DFT results

| Formula | Case | Functional | Remark | Eb of the pristine domain wall (same wall area) [eV] |
|---|---|---|---|---|
| wurtzite AlN with an aluminum vacancy at a 180° domain wall on the (21-30) plane | IDB* inversion domain boundary, kinks every 2½ unit cells, wall step by motion of these kinks, defect charge -3, 1 defect per 82 Å² of wall | r²SCAN on r²SCAN+rVV10 geometries | not checked against measurements | 1.027 |
| a vacancy of O at the 180° domain wall on (010) in polar orthorhombic (Pca21) HfO2 | with the tetragonal pattern kept and the polar layers in register, at -1% biaxial strain across the polar axis, charge +2, defect at (0.25, 0.75, 0.25) of the non-polar parent's cell, 3-fold O site, one defect per 53 Å² of wall, wall moving with oxygen staying in its cation tetrahedron | LDA on r²SCAN+rVV10 geometries | not checked against measurements | 0.128 |
| 180° domain wall on (010) in ferroelectric orthorhombic Pca2_1 Hf0.5Zr0.5O2 with H substituted for O at the wall | Pbca-type DW (tetragonal-mode reversal, no polar-layer shift), alternating (001) cation planes, charge state +1, 4-coordinate O site at (0.25, 0.25, 0.25) of the nonpolar parent, 53 Å² of DW per defect, DW migration with O crossing the cation plane | PBEsol on r²SCAN+rVV10 geometries | not checked against measurements | 0.729 |
| head-to-tail 90° (011) domain wall in Pca2_1 HfO2 containing the La_Hf–V_O defect complex | a twin that exchanges b and c, by the operation (a,c,b), charge +1, defect at (0.5, 0, 0.5) and (0.25, -0.25, 0.75) of the non-polar parent's cell, 3-fold O site, one defect per 74 Å² of wall, wall moving with oxygen staying in its cation tetrahedron | PBEsol on r²SCAN+rVV10 geometries | not checked against measurements | 0.079 |